Calculated properties

With RPBE, we obtain for Ti diffusion along the coincidence interface of Rh(111) with Ta-terminated WC-type TaN(0001) (matched at 16:13 surface cells, rotated by 13.9°, TaN strained by 1.5% and 1.5%) (remark: the same calculation in r2SCAN missed its lab check; an idealized interface) a relative energy of substitutional Ti, referenced to the most stable Ti state there of 0.00 eV and an energy of the Ti_Rh–V_Rh pair relative to the most stable Ti state there of 1.21 eV.

Calculations on Ti diffusion along the Σ7 (21-30)[0001] symmetric tilt grain boundary in hcp Ru with RPBE (remark: the same calculation in r2SCAN missed its lab check) yield a relative energy of substitutional Ti, referenced to the most stable Ti state there of 0.00 eV, an energy of the Ti_Ru–V_Ru pair relative to the most stable Ti state there of 1.31 eV and an energy penalty for Ti as an interstitial or interstitialcy relative to its most stable state there of 1.07 eV.